Calculated properties

r2SCAN gives YSi2N3 (space group P21/c) a calculated smallest direct band-gap energy E_g,dir of 2.62 eV.
HSE06 gives TlInO4H2 (space group R-3m) a calculated smallest direct band-gap energy E_g,dir of 2.43 eV and a calculated energy gap including spin-orbit interaction of 2.37 eV.
HSE06 gives LiMnN (space group P4/nmm) a calculated smallest direct band-gap energy E_g,dir of 1.95 eV.
r2SCAN0 gives KNdF4 (space group Pnma) (remark: 4f levels left out) a calculated smallest direct band-gap energy E_g,dir of 10.83 eV.
HSE06 gives Mn2Al2O7 (space group P-1) a calculated smallest direct band-gap energy E_g,dir of 3.01 eV.
When BeAl2O4 (Pnma) is measured, the band gap is 9.0 eV (approximate value). HSE06 gives chrysoberyl (BeAl2O4) a calculated smallest direct band-gap energy E_g,dir of 8.40 eV.
HSE06 predicts that Ca2TeBr2 (space group P-3m1) has a calculated smallest direct band-gap energy E_g,dir of 4.07 eV.
HSE06 predicts that CuIn3Sb2Te2 (space group P-4m2) has a calculated smallest direct band-gap energy E_g,dir of 0.56 eV.
r2SCAN+rVV10 predicts that GaCl2F (space group P-1) has a calculated smallest direct band-gap energy E_g,dir of 3.50 eV.
HSE06 predicts that AgCd2AlTe4 (space group I-42m) has a calculated smallest direct band-gap energy E_g,dir of 1.83 eV and a calculated energy gap including spin-orbit interaction of 1.58 eV.
HSE06 gives SrZn2O(TeO3)2 (space group R32) a calculated smallest direct band-gap energy E_g,dir of 3.90 eV.
HSEsol predicts that TlAgHg2Si2O2F12 (space group P1) has a calculated smallest direct band-gap energy E_g,dir of 1.96 eV, a calculated energy gap including spin-orbit interaction of 1.83 eV, a volumetric mass density of 7.10 g/cc and an energy above the convex hull of competing phases of 45 meV atom⁻¹.